a-Mo0.44B0.4N0.1W0.06 by r²SCAN (remark: a learned potential made the glass) -> volumetric mass density 8.86 g/cm^3
a-Al0.4Hf0.31Nb0.29O1.94 by r2SCAN+rVV10 (remark: a learned potential made the glass) -> mass per unit volume 5.755 g/cm^3, Young modulus 124.354 GPa, mean number of nearest neighbours around a cation 5.512, average distance between bonded atoms 1.975 Å, ΔEf -3.250 eV per atom
a-Se0.75As0.19Ge0.06 by r2SCAN+rVV10 (remark: a learned potential made the glass) -> volumetric mass density 4.33 g/cm^3
a-Se0.58As0.31Te0.11 by r2SCAN+rVV10 (remark: a learned potential made the glass) -> mass per unit volume 4.580 g/cm^3, Young modulus 14.367 GPa, CN_avg 2.323, average distance between bonded atoms 2.460 Å, ΔEf -0.005 eV per atom
a-Te0.54Ga0.26Sb0.2 by r2SCAN+rVV10 (remark: a learned potential made the glass) -> volumetric mass density 5.54 g/cm^3
Fe0.71Hf0.14Co0.09Si0.06 metallic glass by r²SCAN (remark: a learned potential made the glass) -> volumetric mass density 9.08 g/cm^3
a-Al0.94Nb0.06O1.56 by r2SCAN+rVV10 (remark: a learned potential made the glass) -> mass per unit volume 3.337 g/cm^3, Young modulus 158.842 GPa, mean number of nearest neighbours around a cation 4.695, average distance between bonded atoms 1.826 Å, ΔEf -3.190 eV per atom
a-Hf0.67Si0.18Bi0.15O1.93 by r2SCAN+rVV10 (remark: a learned potential made the glass) -> volumetric mass density 7.99 g/cm^3
amorphous Si76Al13B11 oxynitride with 44% N by r2SCAN+rVV10 (remark: a learned potential made the glass) -> mass per unit volume 2.606 g/cm^3, Young modulus 136.133 GPa, mean number of nearest neighbours around a cation 3.890, average distance between bonded atoms 1.680 Å, ΔEf -2.012 eV per atom
amorphous silicon titanium oxynitride (Ti/(Si+Ti) = 0.05, N/(N+O) = 0.3) by a learned potential -> density (d) 2.586 g/cm^3, number density 76.369 atoms/nm³, mean cation co-ordination number 4.019
a-Si0.75Mg0.25O1.75 by r2SCAN+rVV10 (remark: a learned potential made the glass) -> volumetric mass density 2.47 g/cm^3
Fe0.84B0.1Ni0.06 metallic glass by r²SCAN (remark: a learned potential made the glass) -> volumetric mass density 7.57 g/cm^3
amorphous aluminum scandium oxynitride (Sc/(Al+Sc) = 0.15, N/(N+O) = 0.13) by r2SCAN+rVV10 (remark: a learned potential made the glass) -> volumetric mass density 3.21 g/cm^3
Fe0.67B0.2Hf0.13 metallic glass by r²SCAN (remark: a learned potential made the glass) -> volumetric mass density 8.86 g/cm^3
a-InGaOx (In:Ga = 62:38) by r2SCAN+rVV10 (remark: a learned potential made the glass) -> mass per unit volume 6.366 g/cm^3, Young modulus 111.910 GPa, mean number of nearest neighbours around a cation 5.242, average distance between bonded atoms 2.072 Å, ΔEf -1.866 eV per atom
a-Si0.36Al0.35Hf0.29O1.82 by r2SCAN+rVV10 (remark: a learned potential made the glass) -> volumetric mass density 4.74 g/cm^3
a-Si0.54Ta0.39Mg0.07O2.12 by a learned potential -> density (d) 4.189 g/cm^3, number density 64.904 atoms/nm³, mean cation co-ordination number 4.552
amorphous silicon yttrium aluminum oxynitride (Y/(Si+Y+Al) = 0.21, Al/(Si+Y+Al) = 0.07, N/(N+O) = 0.5) by r2SCAN+rVV10 (remark: a learned potential made the glass) -> volumetric mass density 3.42 g/cm^3
amorphous silicon strontium titanium oxynitride (Sr/(Si+Sr+Ti) = 0.29, Ti/(Si+Sr+Ti) = 0.07, N/(N+O) = 0.3) by a learned potential -> density (d) 3.285 g/cm^3, number density 70.657 atoms/nm³, mean cation co-ordination number 4.917
amorphous Ga61Sn29Hf10 oxide by r2SCAN+rVV10 (remark: a learned potential made the glass) -> volumetric mass density 6.21 g/cm^3
a-Ge0.35Te0.35Sn0.15Se0.15 by r2SCAN+rVV10 (remark: a learned potential made the glass) -> volumetric mass density 5.56 g/cm^3
a-Zr0.58La0.42O1.79 by r2SCAN+rVV10 (remark: a learned potential made the glass) -> mass per unit volume 5.786 g/cm^3, Young modulus 104.998 GPa, mean number of nearest neighbours around a cation 6.587, average distance between bonded atoms 2.291 Å, ΔEf -3.716 eV per atom
Mo0.58Cu0.23Zr0.19 metallic glass by r²SCAN (remark: a learned potential made the glass) -> volumetric mass density 8.90 g/cm^3
amorphous silicon aluminum calcium oxynitride (Al/(Si+Al+Ca) = 0.18, Ca/(Si+Al+Ca) = 0.14, N/(N+O) = 0.25) by r2SCAN+rVV10 (remark: a learned potential made the glass) -> mass per unit volume 2.787 g/cm^3, Young modulus 121.485 GPa, mean number of nearest neighbours around a cation 4.404, average distance between bonded atoms 1.851 Å, ΔEf -2.558 eV per atom
a-Al0.76B0.24Ox by r2SCAN+rVV10 (remark: a learned potential made the glass) -> mass per unit volume 2.896 g/cm^3, Young modulus 134.849 GPa, mean number of nearest neighbours around a cation 4.238, average distance between bonded atoms 1.735 Å, ΔEf -3.036 eV per atom
a-Te0.76Sb0.13Se0.11 by r2SCAN+rVV10 (remark: a learned potential made the glass) -> mass per unit volume 5.750 g/cm^3, Young modulus 20.578 GPa, CN_avg 2.431, average distance between bonded atoms 2.830 Å, ΔEf 0.061 eV per atom
amorphous Hf95Al5 oxynitride with 48% N by r2SCAN+rVV10 (remark: a learned potential made the glass) -> mass per unit volume 9.874 g/cm^3, Young modulus 165.470 GPa, mean number of nearest neighbours around a cation 5.863, average distance between bonded atoms 2.124 Å, ΔEf -2.707 eV per atom
a-InWOx (In:W = 94:6) by r2SCAN+rVV10 (remark: a learned potential made the glass) -> mass per unit volume 6.946 g/cm^3, Young modulus 103.861 GPa, mean number of nearest neighbours around a cation 5.639, average distance between bonded atoms 2.145 Å, ΔEf -1.832 eV per atom
a-Ti0.88Hf0.12Ox by r2SCAN+rVV10 (remark: a learned potential made the glass) -> volumetric mass density 4.61 g/cm^3
amorphous Si68Mg32 oxide by a learned potential -> density (d) 2.410 g/cm^3, number density 72.374 atoms/nm³, mean cation co-ordination number 4.191
amorphous Si55Al45 oxide by a learned potential -> density (d) 2.427 g/cm^3, number density 72.440 atoms/nm³, mean cation co-ordination number 4.113
amorphous Hf55Si45 oxide by r2SCAN+rVV10 (remark: a learned potential made the glass) -> volumetric mass density 5.91 g/cm^3